Calculated properties

* indium phosphide, point defect C_i, q = +2, no scattering by free electrons or holes: HSE06 (partly with r²SCAN force constants) + T-matrix and Boltzmann transport (remark: the same calculation in r2SCAN missed its lab check on dopants that give free carriers; the defect's scattering is probably a little low; rough, as it's largely extrapolated to long waves; from a small supercell, whose images affect the defect strongly) lattice thermal conductivity κL (300 K, 1e21 defects/cm³) 6.41 W m⁻¹ K⁻¹
* amorphous Ga-Zn oxide (Ga:Zn = 1:5), Zn atom (with a share of the trapped electrons; neighbours O at 1.87 and 2.02 Å; nearest metal Zn at 2.44 Å; 3.09 Å from the defect) at interstitial H (charge -1; as a hydroxyl; nearest metals Zn at 2.4 Å, Zn at 2.5 Å, Zn at 2.5 Å, Zn at 2.8 Å and Zn at 3.1 Å): r2SCAN meta-GGA (remark: a learned potential made the glass; it may ionize in a larger cell; metals trap two of the electrons, and in HSE06 such forms are almost never as stable as charge +1) change in s-orbital occupation in the atomic sphere relative to the same atom in the defect-free structure 0.11
* amorphous In-Ga-Zn-O (In:Ga:Zn = 1:4:1), In atom (bonded to 6 O; 3.95 Å from the defect) at an O vacancy (charge 0; the missing O was bonded to 1 In and 2 Ga; nearest metals Ga at 1.3 Å, In at 1.9 Å, Ga at 2.0 Å, Zn at 3.3 Å and Ga at 3.4 Å): r2SCAN meta-GGA (remark: not checked against measurements; a learned potential made the glass; with the core hole its sign may differ) In 1s binding energy shift without final-state effects, relative to the In average in the defect-free film -0.12 eV, In 1s BE shift (initial state only, same atom, defective minus pristine) -0.01 eV
* an extra Ni atom in amorphous Zn2SiO4, mean over cells' lowest sites: r²SCAN+rVV10 on r²SCAN geometries (remark: not checked against measurements; a learned potential made the glass; charge or spin leaves the guest in some cells; inside a band) (0/−1) defect level above the top of the valence band 2.83 eV